Simulation summary

At the r2SCAN+rVV10 level, Sr₂GaSnP [P2₁/m] shows a rigidity modulus of 23.3 GPa, a Young modulus of 57.9 GPa, a Poisson's ratio of 0.24, a crystal density of 4.34 g/cm^3, a K of 36.2 GPa and an AU of 0.52.

At the r2SCAN level, V₆GaP [Pm3̄] shows a rigidity modulus of 91.1 GPa, a Young modulus of 237 GPa, a Poisson's ratio of 0.30, a crystal density of 6.59 g/cm^3, a K of 200 GPa and an AU of 0.17.

At the r2SCAN level, Pd₃Pt₃Zn₂ [Pmmm] shows a rigidity modulus of 48.3 GPa, a Young modulus of 134 GPa, a Poisson's ratio of 0.39, a crystal density of 14.7 g/cm^3, a K of 201 GPa and an AU of 1.1.

At the r2SCAN+U+rVV10 level, C₃H₇CoNO₇ [P2₁2₁2₁] shows a rigidity modulus of 15.4 GPa, a Young modulus of 37.3 GPa, a Poisson's ratio of 0.21, a crystal density of 2.01 g/cm^3, a K of 19.8 GPa and an AU of 1.4.

According to r2SCAN, Ca3YB24 [Cmmm] has a rigidity modulus of 92.7 GPa, a Young modulus of 234 GPa, a Poisson's ratio of 0.26, a crystal density of 2.78 g/cm^3, a K of 162 GPa and an AU of 3.8.

At the r2SCAN level, Ba₂Pt₃O₈ [R3̄m] shows a rigidity modulus of 32.9 GPa, a Young modulus of 90.3 GPa, a Poisson's ratio of 0.37, a crystal density of 8.10 g/cm^3, a K of 115 GPa and an AU of 1.3.

According to r2SCAN, C15 HfZn₂ has a rigidity modulus of 76.9 GPa, a Young modulus of 191 GPa, a Poisson's ratio of 0.24, a crystal density of 10.6 g/cm^3, a K of 122 GPa and an AU of 0.02.

According to r2SCAN, sodium hexanitritoiridate(III) (Na₃Ir(NO₂)₆) [R3̄m] has a rigidity modulus of 18.1 GPa, a Young modulus of 46.9 GPa, a Poisson's ratio of 0.29, a crystal density of 3.33 g/cm^3, a K of 38.0 GPa and an AU of 0.76.